Calculated properties

* low-density a-InGaZnO4 (ρ = 5.24 g/cm³), In atom (neighbours O at 2.05, 2.09 and 2.14 Å; nearest metal Zn at 3.03 Å; 3.3 Å from the defect) with the most spin in its sphere at an O vacancy holding one H (charge 0; as H on metal; the missing O was bonded to 2 In and 2 Zn; nearest metals Zn at 1.8 Å, Zn at 2.0 Å, Ga at 3.3 Å, In at 3.3 Å and In at 3.4 Å): r²SCAN (remark: not checked against measurements; a learned potential made the glass; it may ionize in a larger cell; this method's Ga and In couplings were 30 to 70% too small in two measured radicals; the isotropic part lacks core polarization; this form is never the stable one in HSE06) ¹¹⁵In hyperfine tensor average (A_xx + A_yy + A_zz)/3 5192 MHz, smallest-magnitude eigenvalue of the In-115 hyperfine matrix 5120 MHz, ¹¹⁵In A-tensor principal value (middle by absolute value) 5125 MHz, largest-magnitude principal value of the ¹¹⁵In hyperfine tensor 5330 MHz